Computed values

Compound & Space group & Case & Functional & Remark & Ionization potential (IP) [eV] \\
\hline
WMoS$_2$Se$_2$ & P2/m, #10 & ultrathin sheet, 1-layer slab & rVV10 & doubtful & 6.04 \\